Boltzmann equation in PET-MAD, on a structure that the potential relaxed and DFT didn't run on Ca3PtO4 (calcium platinum oxide) (Immm, No. 71), temperature: 300 finished: share of the lattice thermal conductivity that is tunnelling between modes at 300 K by the Boltzmann equation in a learned potential = 11 %, share of the heat-carrying phonons' scattering that is by four-phonon collisions at 300 K by the Boltzmann equation in a learned potential = 23 %, free path beyond which half of the heat is carried at 300 K by the Boltzmann equation in a learned potential = 4.3 nm
Boltzmann equation in PET-MAD, on a structure that the potential relaxed and DFT didn't run on strontium tungstate (I41/amd, No. 141), temperature: 300 finished: share of the lattice thermal conductivity that is tunnelling between modes at 300 K by the Boltzmann equation in a learned potential = 10 %, share of the heat-carrying phonons' scattering that is by four-phonon collisions at 300 K by the Boltzmann equation in a learned potential = 19 %, free path beyond which half of the heat is carried at 300 K by the Boltzmann equation in a learned potential = 13.7 nm
Boltzmann equation in PET-MAD, on a structure that the potential relaxed and DFT didn't run on SrAl2As2 (strontium aluminum arsenide) (P63/mmc, No. 194), temperature: 300, grain: 50 finished: share of the lattice thermal conductivity that is tunnelling between modes at 300 K by the Boltzmann equation in a learned potential = 1 %, share of the heat-carrying phonons' scattering that is by four-phonon collisions at 300 K by the Boltzmann equation in a learned potential = 8 %, free path beyond which half of the heat is carried at 300 K by the Boltzmann equation in a learned potential = 46.3 nm, lattice thermal conductivity along a at 300 K by the Boltzmann equation in a learned potential = 12.78 W/(m K), lattice thermal conductivity along b at 300 K by the Boltzmann equation in a learned potential = 12.78 W/(m K), lattice thermal conductivity along c at 300 K by the Boltzmann equation in a learned potential = 7.87 W/(m K)
Boltzmann equation in PET-MAD, on a structure that the potential relaxed and DFT didn't run on zinc dibromide (P41212, No. 92), temperature: 300 finished: share of the lattice thermal conductivity that is tunnelling between modes at 300 K by the Boltzmann equation in a learned potential = 18 %, share of the heat-carrying phonons' scattering that is by four-phonon collisions at 300 K by the Boltzmann equation in a learned potential = 27 %, free path beyond which half of the heat is carried at 300 K by the Boltzmann equation in a learned potential = 7.2 nm